DFT results

NaCrSSe in R3m, (11-20) surface, 3.7 Å film by CHGNet 0.3.0 (machine-learned potential) => specific surface energy 0.24 J m⁻²
Lu2Si2O7 in C2/m, (110) surface, 5.3 Å film by PW91 (remark: doubtful: it includes the strain energy of another functional's geometry) => specific surface energy 1.19 J m⁻²
L11 PtCu, (10-10) face, 6.3 Å thick layer by PBE => specific surface energy 1.75 J m⁻²
Al4P2S3 in P-6m2, (11-20) face, 11.3 Å thick layer by vdW-DF-cx (remark: doubtful: it includes the strain energy of another functional's geometry) => specific surface energy 0.95 J m⁻²
orthorhombic tridymite (SiO2) in C222_1, (110) face, 4.4 Å thick layer by PBEsol (remark: doubtful: it includes the strain energy of another functional's geometry) => specific surface energy 0.53 J m⁻² [lab value: SiO2 (amorphous): mean surface energy 0.259 J/m² (296 K, heat of solution)]
BaSrF2I2 in P21/m, (010) surface, 4.6 Å film by PBEsol => specific surface energy 0.28 J m⁻²
PtAgCu3 in R3m, (11-20) face, 8.2 Å thick layer by AM05 (remark: doubtful: it includes the strain energy of another functional's geometry) => specific surface energy 1.91 J m⁻²
Bi2O2Se in I4/mmm, (101) face, 7.5 Å thick layer by MACE-MPA-0 (machine-learned potential) => specific surface energy 0.35 J m⁻²
HfTiSi2 in Pmc2_1, (010) face, 5.1 Å thick layer by PET-OMat-S (machine-learned potential) => specific surface energy 2.22 J m⁻²
TaVC2 in P4/mmm, (110) surface, 10.8 Å film by PET-OMAD-S (machine-learned potential) => specific surface energy 1.42 J m⁻²
WMoNi4 in C2/m, (100) surface, 3.8 Å film by PBEsol => specific surface energy 3.00 J m⁻²
VWSi4 in C2/m, (100) surface, 11.8 Å film by MACE-MPA-0 (machine-learned potential) => specific surface energy 1.86 J m⁻²
β-Sn, (100) face, 17.8 Å thick layer by LDA (remark: doubtful: it includes the strain energy of another functional's geometry) => specific surface energy 0.60 J m⁻² [lab value: Sn (I41/amd): mean surface energy 0.68 J/m² (polycrystal)]
rhombohedral BiAlO3 in R3c, (11-20) surface, 8.0 Å film by PBEsol => specific surface energy 1.31 J m⁻²
Hg2SeTe in P3m1, (11-20) face, 4.5 Å thick layer by PBE+D3(BJ) (remark: doubtful: it includes the strain energy of another functional's geometry) => specific surface energy 0.22 J m⁻²
SrPtAs in P63/mmc, (11-20) surface, 6.4 Å film by PW91 (remark: doubtful: it includes the strain energy of another functional's geometry) => specific surface energy 0.97 J m⁻²